Q: What does r2SCAN give for the tetragonal KCdSb (100) surface in P4/nmm, no. 129 (4.8 Å thick film)?
A: The surface energy is 0.35 J/m2.

Q: What does PBEsol give for the B2 NiMn (110) surface (8.1 Å thick film)?
A: The surface energy is 2.04 J/m2.